{"compound": "Mg2ZnAsClI2", "space_group": "Pm", "method": "GGA-PBEsol", "effective mass of electrons [m0]": 0.22}
{"compound": "Hf₃TaCN₃", "space_group": "No. 221", "method": "AM05", "formation enthalpy [eV atom⁻¹]": -1.60}
{"compound": "CaYPt2", "space_group": "P4/mmm", "system": "+0.75% uniaxial strain along [001]", "method": "GGA-PBEsol", "volume per atom [A^3/atom]": 20.6}
{"compound": "Ba-Mg-Pd-Cd compound BaMgPdCd", "space_group": "No. 160", "method": "HSE", "lowest ω_opt(Γ) (< 0 if imaginary) [cm⁻¹]": 57.99}
{"compound": "TaNbCo3Cu", "space_group": "R3m", "method": "SevenNet-l3i5 (machine-learned potential)", "volume per atom [A^3/atom]": 13.1}
{"compound": "Al₄PAs₃", "space_group": "No. 25", "system": "uniaxially strained by -3% along [001]", "method": "DFT-LDA", "volume per atom [A^3/atom]": 21.6}
{"compound": "magnesium copper zinc oxide (MgCuZn₃O₅)", "space_group": "No. 44", "method": "HSE", "maximum local spin moment [Bohr magnetons]": 0.812}
{"compound": "Zr-Pt-Ag-Au compound Zr₈Pt₂AgAu", "space_group": "No. 139", "method": "PET-OMat-S (machine-learned potential)", "formation enthalpy [eV atom⁻¹]": -0.50}
{"compound": "Ga₃BN₂P₂", "space_group": "No. 115", "method": "AM05", "volume per atom [A^3/atom]": 13.3}
{"compound": "In₃GaSbAs₃", "space_group": "No. 38", "system": "biaxial ε_∥ = +2.4%, (100) plane", "method": "SevenNet-0 (machine-learned potential)", "volume per atom [A^3/atom]": 30.6}
{"compound": "TaIrSn", "space_group": "F-43m", "method": "GGA-PBEsol", "formation enthalpy [eV atom⁻¹]": -0.51}
{"compound": "In₃GaAs₂Sb₂", "space_group": "No. 12", "method": "GGA-PBEsol", "bulk modulus K [GPa]": 64}
{"compound": "Cs4AgI3", "space_group": "Cmmm", "method": "r²SCAN", "maximum first-shell Ag–neighbour separation r_max [angstrom]": 3.860}
{"compound": "Pd3MgCu2", "space_group": "P-3m1", "method": "HSE", "volume per atom [A^3/atom]": 14.5}
{"compound": "RbLiH2I4", "space_group": "I222", "method": "HSE", "formation enthalpy [eV atom⁻¹]": -0.80}
{"compound": "iridium nickel silicide (IrNiSi₂)", "space_group": "No. 25", "method": "r²SCAN+rVV10+SOC", "DOS near E_F (about ±0.2 eV) [states/eV per atom]": 0.273, "⟨v_F⟩ [10⁵ m/s]": 5.482}